{"formula": "wurtzite gallium(III) nitride", "sg": "P63mc, No. 186", "case": "gallium–nitrogen divacancy (V_Ga–V_N), charge +1, spin 1/2, about C1 symmetry, nucleus: N with 4 Ga at 1.94 to 1.96 Å, 2.98 Å from the atom with the most spin", "xc": "PBEsol on HSE06 geometries", "isotropic ¹⁴N hyperfine coupling a [MHz]": 3.17, "axial ¹⁴N hyperfine coupling b (A∥ = a + 2b) [MHz]": 2.07, "quadrupole coupling eQVzz/h of ¹⁴N [MHz]": 0.07, "net spin on the atom (in its Voronoi cell) [electrons]": 0.039}
{"formula": "antipolar orthorhombic (Pbca) HfO2 with Al on 6.25% of the cation sites and F on 3.12% of the anion sites", "case": "stress-free, one quasi-random Hf30Al2O62F2 cell", "xc": "HSE06 on r2SCAN+rVV10 geometries", "remark": "not checked against measurements", "energy relative to the polar Pca21 phase [meV per formula unit]": 7.2}